Computed values

In4CrCl7 in C2/m / r2SCAN+U+rVV10 / magnetization M 0.28 μB per atom
LuScO3 in Pnma / r2SCAN / shear modulus of elasticity 88.6 GPa / E-modulus 229 GPa / Poisson's ratio (μ) 0.29 / density 7.48 g/cc / bulk modulus −V(∂P/∂V) 177 GPa / AU 0.28
Se6 Sr1 Y5 in C2/m / r2SCAN+rVV10 / ε″ (interband, 3 eV) 1.1 / ε″ (interband, 5 eV) 6.6
C12H12F6N2O4Si in P21/c / r2SCAN+rVV10 / zz component of the N electric-field-gradient tensor in its principal axis system 1.95 ×10²¹ V/m² / nitrogen electric field gradient (EFG) asymmetry parameter 0.66 / magnitude of the N quadrupole coupling constant 0.964 MHz / highest N NQR frequency 0.882 MHz / zz component of the Si electric-field-gradient tensor in its principal axis system 1.48 ×10²¹ V/m² / silicon electric field gradient (EFG) asymmetry parameter 0.95
B1 Cr1 Ti1 in C2/m / r2SCAN / average partial charge on titanium by Bader partitioning 1.36 e / average partial charge on chromium by Bader partitioning -0.03 e / average partial charge on boron by Bader partitioning -1.33 e
Li1 O6 Sb1 W1 in Pbcn / r2SCAN / bulk-to-shear modulus ratio 1.54 / P-wave velocity VP 5.09 km s⁻¹ / transverse sound velocity 3.00 km s⁻¹ / average acoustic velocity 3.32 km s⁻¹ / Debye temperature 440 K / κL,min 1.2 W/mK
Ca2 Ge3 Rh4 Sb1 in P-4m2 / r2SCAN / ε″ (interband, 3 eV) 7.5 / ε″ (interband, 5 eV) 7.0
C12H2AgBr2N4 in P-1 / r2SCAN+rVV10 / stiffness coefficient c45 3.5 GPa / stiffness coefficient c46 -1.7 GPa / stiffness coefficient c56 -0.3 GPa